| compound | space group | case | functional | result |
|---|---|---|---|---|
| KFeBr3 | Pnma | at 300 K | r2SCAN+U+rVV10 | median speed of heat-carrying phonons along the lowest-κ direction 1.4 km/s; median heat-carrier lifetime in the least thermally conductive direction 9.1 ps |
| ordered Ga0.5Al0.5N | P3m1 | hole transport | HSE06+SOC | maximum S²σ/τ at 300 K for abs(S) ≥ 100 μV/K 12 ×10¹⁰ W/(m K² s) |